Calculated properties

compound	symmetry	system	method	volume [Å³ per atom]
Sc3Au2Ga	P4/mmm	-	OFR2	18.8
BaCdAsF	P4/nmm	-1.5% uniaxial strain along [001]	PET-MAD-S 1.6 (machine-learned potential)	23.3